Computed values

formula; space group; system; functional; remark; formation energy [eV]
Mo1 N2 Zr1; #187; neutral zirconium on the molybdenum site (ZrMo), vs. pure elements, 36 atoms/cell; PW91; doubtful: it includes the strain energy of another functional's geometry; -2.54